Calculated properties

MnSbF4 (I41/amd) was studied in hybrid DFT (HSE06), where its electronic permittivity equals 4.33, its refractive index equals 2.08, its birefringence equals 0.130, its reflectance below the gap equals 0.123 and its electronic polarisability equals 12.0 Å³ per formula unit. Within DFT (r2SCAN), Cu2YLaO4 (P-3m1) is found to have an electronic permittivity of 4.63, an ionic permittivity of 7.12, a refractive index of 2.15, a birefringence of 0.140, a reflectance below the gap of 0.133 and an electronic polarisability of 17.5 Å³ per formula unit.